Computed values

TASK predicts that an N vacancy near the interface of SiO2 on Si3N4 (1.1 Å into the amorphous SiO2 from interface 1) (remark: one site in one model; shallow levels aren't counted; the defect moves or rebonds away from this site; probably a metastable form) has a stable charge state at the a-Si₃N₄ VBM of 1 e and a charge state of lowest formation energy at the conduction band minimum of amorphous Si₃N₄ of -1 e.